{"formula": "Os + Hg system (two neutral atoms in free space)", "case": "zero of energy at infinitely separated atoms, lowest electronic state obtained", "xc": "scalar-relativistic CCSD(T)", "remark": "not checked against measurements", "interaction energy (0.45 Å apart) [eV]": 7975.0, "interaction energy (1 Å apart) [eV]": 342.6, "interaction energy (1.1 Å apart) [eV]": 216.7}
{"formula": "La + Re system (two neutral atoms in free space)", "case": "zero of energy at infinitely separated atoms, lowest electronic state obtained", "xc": "scalar-relativistic CCSD(T)", "remark": "not checked against measurements; lacks spin-orbit coupling, which matters here; less sure, as one determinant describes the pair poorly", "interaction energy (2.2 Å apart) [eV]": -2.648}